Computed values

Crystal, Symmetry, System, Functional, Remark, Result
β-Ga2O3, C2/m, "N on O's site next to interstitial H, in its lowest form at each charge", r2SCAN, the pair may not be bound; the supercell may bias an open shell's anisotropy; not checked against measurements, "change in formation energy per unit tensile biaxial strain in the (001) plane for charge state +3 with the Fermi level at the valence band maximum -68 meV/%; strain sensitivity of the charged-state formation energy at the VBM, q = +3, uniaxial tensile stress along [100], signed per unit tensile strain 58 meV/%"
"annealed Cl adlayer on CsCl-type NiAl(110), randomly deposited, areal density 4.3 atoms/nm²", -, "configurational average (2 samples), supercell area A = 93 Å²", r2SCAN + Boltzmann transport, this method missed its lab check on pure metals, "degree of diffuse electron scattering, 1 - p (0 when purely specular) 0.636; resistivity size-effect coefficient per surface, Δρ × t, thick-film limit, average over current directions 8.81 μΩ cm nm; resistivity size-effect coefficient per surface, Δρ × t, thick-film limit, transport along [001] 7.03 μΩ cm nm; resistivity size-effect coefficient per surface, Δρ × t, thick-film limit, transport along [1-10] 10.58 μΩ cm nm"
gaseous B(OiPr)3, -, name: triisopropoxyborane, ωB97M-V//ωB97X-D3(BJ), -, O 2p contribution to the orbital from which the electron is removed in vertical ionisation 70 %; C 2p contribution to the orbital from which the electron is removed in vertical ionisation 20 %; H 1s contribution to the orbital from which the electron is removed in vertical ionisation 7 %; √⟨r²⟩ of the orbital emptied upon vertical ionization 2.1 Å
3C-silicon carbide, -, "Cr_Si defect, charge-neutral, N↑ − N↓ = 2", r2SCAN + T-matrix and Boltzmann transport, this method missed its lab check; leaves out scattering by the defect's spin or reorientation; may not be converged in the phonon mesh, defect concentration for a 10% reduction in lattice thermal conductivity at room temperature 6.7e+18 cm^-3; defect concentration for a 50% reduction in lattice thermal conductivity at room temperature 1.6e+20 cm^-3
"Ru (0001), bare", -, "reaction HfCpCl3 → Hf(C5H5)Cl2* + Cl* (HfCpCl3 = trichloro(cyclopentadienyl)hafnium) at a full inhibitor layer of aniline (bound by aniline → C6H6N* + ½ H2; 1.9 per nm²), less one molecule per cell,, 1.57 nm² supercell, gas pressure 10 Pa", transition-state theory on rev-vdW-DF2//r2SCAN+rVV10, not checked against measurements; an unconfirmed saddle; with estimated vibrations, "log10 of the backward rate constant (s⁻¹) at 250 °C 9.5; lg(rf / s⁻¹) per site, reverse reaction excluded, T = 250 °C 4.1"
reaction of HBr with Al(OH)2(H2O)–OAl(OH)2(H2O) (model compound for Al2O3) that cleaves the Al–O linkage in aqueous solution, -, "reactants plus 3 explicit H2O, preformed etchant complex conc. 1 M, direct non-adduct route", ωB97M-V/SMD//B3LYP-D4, "this method missed its lab check; includes the metal's uptake of water; the metal may hold too few waters; forms with a further bridge, which can be much lower, were left out", reactant complex (RC) electronic energy relative to infinitely separated reactants -116.7 kJ mol⁻¹; electronic energy of the transition state relative to the separated reactants (Al-Br forms and Al-O breaks) -66.0 kJ/mol; electronic energy of the exit-channel complex relative to the separated-reactant asymptote -69.0 kJ mol⁻¹
"SiF4 + SiH2 → SiH2FSiF3 (insertion, gas phase)", -, -, r2SCAN-D4//ωB97X-D3(BJ), -, ΔrH(298 K) -204.7 kJ mol⁻¹
SiF4 on the bare tungsten (110) surface, -, "adsorbed as the whole molecule, 0.88 per square nanometre", vdW-DF2, "the same calculation in r2SCAN+rVV10 missed its lab check; partly dissociated, with a bond stretched by over 18%; at best metastable, as a reacted form is lower in r2SCAN+rVV10", ΔE_ads (negative means binding) -0.31 eV